| Crystal | System | Functional | Remark | Result |
|---|---|---|---|---|
| low-density amorphous InGaZnO<sub>4</sub> (4.75 g/cm³) | Zn atom (bonded to 4 O; 3.54 Å from the defect) at an O vacancy (charge 0; the missing O was bonded to 1 In and 3 Zn; nearest metals Zn at 1.6 Å, In at 1.6 Å, Zn at 2.3 Å, Zn at 3.0 Å and Zn at 3.1 Å) | r²SCAN | such values missed their lab check; a learned potential made the glass; includes a lasting rearrangement of the glass; the sign means little, as η is near 1 | C_Q(⁶⁷Zn) 23.3 MHz; η<sub>Q</sub> 0.95 |
| amorphous In-Zn-O with In:Zn = 1:3 | Zn atom (bonded to 4 O; 3.88 Å from the defect) at an O vacancy holding two H (charge 0; as two H on metals; the missing O was bonded to 1 In and 3 Zn; nearest metals Zn at 2.1 Å, Zn at 2.1 Å, Zn at 2.3 Å, In at 2.3 Å and Zn at 3.2 Å) | LAK on r2SCAN geometries | such values missed their lab check; a learned potential made the glass | C_Q(⁶⁷Zn) 17.6 MHz |